DFT results

With harmonic transition-state theory on r²SCAN+rVV10//rev-vdW-DF2, we obtain for the elementary step MoO$_{2}$F$_{2}$* → MoO$_{2}$F* + F* on Si-covered Mo(110) with 10.7 preadsorbed Si atoms per nm² (1.12 nm² cell) (remark: the same calculation in rev-vdW-DF2 missed its lab check on clean surfaces' barriers; no saddle, as the path falls straight to the products; may be too fast, as any rise to the separated fragments isn't counted) a log10 of the reactive sticking probability at 300 °C of 0.0.
Calculations on bond cleavage in CH$_{3}$CH(CH$_{3}$)OH* to yield CH$_{3}$C(CH$_{3}$)OH* and H* on Ru(0001) with an acetylacetonate adlayer of 2.5 ligands nm⁻² (1.59 nm² cell, acac: acetylacetonate) with harmonic transition-state theory on RPBE//rev-vdW-DF2 (remark: the barrier may be too high, as the path starts above the reactants' lowest state; may be too fast, as any rise to the separated fragments isn't counted) yield a log10 of the reactive sticking probability at 300 °C, assuming no blocking by the layer of -16.5.
Calculations on the elementary reaction SiH$_{3}$N(CH$_{3}$)$_{2}$* → SiH$_{2}$N(CH$_{3}$)$_{2}$* + H* on Si-terminated MoSi$_{2}$(112) (tetragonal phase) at a preadsorbed Si coverage of 16.9 nm⁻² (1.24 nm² cell) with harmonic transition-state theory on RPBE//rev-vdW-DF2 (remark: the layer has a lower arrangement that the search missed; the surface itself rearranges; the layer rearranges into a lower form than its reference; may be too fast, as any rise to the separated fragments isn't counted) yield a log10 of the reactive sticking probability at 300 °C of -13.7.
With harmonic transition-state theory on optB88-vdW//rev-vdW-DF2, we obtain for the dissociation of adsorbed H$_{2}$O$_{2}$ into 2 adsorbed OH on Ir(111) with 2.9 preadsorbed PF$_{3}$ per nm² (1.03 nm² cell) (remark: the same calculation in rev-vdW-DF2 missed its lab check on clean surfaces' barriers; any barrier to entering the layer is left out) a log10 of the reactive sticking probability at 300 °C, assuming no blocking by the layer of 0.0.
With harmonic transition-state theory on RPBE//rev-vdW-DF2, we obtain for the reaction AlH(CH3)2* → AlH(CH3)* + CH3* on Al-terminated γ-TiAl(110) precovered with 7.3 I per nm² (1.37 nm² cell) (remark: the layer has a lower arrangement that the search missed; the barrier may be too high, as the path starts above the reactants' lowest state; the surface itself rearranges; counts from the reactant's rearranged layer; the top may be too high, as its layer is in a higher form than the reactant's; the search may have missed a lower arrangement of the layer; may include a further rebuilding of the surface; any barrier to entering the layer is left out; no saddle was found on the path) a log10 of the reactive sticking probability at 300 °C, assuming no blocking by the layer of -18.5.
With harmonic transition-state theory on optB88-vdW//rev-vdW-DF2, we obtain for Si$_{2}$Cl$_{6}$(ad) → SiCl$_{2}$SiCl$_{3}$(ad) + Cl(ad) on Co/Si-terminated CoSi(100) precovered with CO at 3.4 × 10¹⁴ cm⁻² (1.17 nm² cell) (remark: the same calculation in rev-vdW-DF2 missed its lab check on clean surfaces' barriers; any barrier to entering the layer is left out; may be too fast, as any rise to the separated fragments isn't counted) a log10 of the reactive sticking probability at 300 °C, assuming no blocking by the layer of 0.0.
Calculations on SiH$_{3}$CH$_{3}$(ad) → SiH$_{2}$CH$_{3}$(ad) + H(ad) on Ni/Si-terminated NiSi(111) precovered with CH$_{3}$ at 5.2 × 10¹⁴ cm⁻² (1.16 nm² cell) with harmonic transition-state theory on RPBE//rev-vdW-DF2 (remark: any barrier to entering the layer is left out; DFT didn't follow the whole path) yield a log10 of the reactive sticking probability at 300 °C, assuming no blocking by the layer of -15.6.
Calculations on the reaction CH3CH2OH* → CH3CH2O* + H* on Rh(111) precovered with 1.9 (Cp) per nm² (1.57 nm² cell) with harmonic transition-state theory on optB88-vdW//rev-vdW-DF2 (remark: the same calculation in rev-vdW-DF2 missed its lab check on clean surfaces' barriers; any barrier to entering the layer is left out) yield a log10 of the reactive sticking probability at 300 °C, assuming no blocking by the layer of -2.2.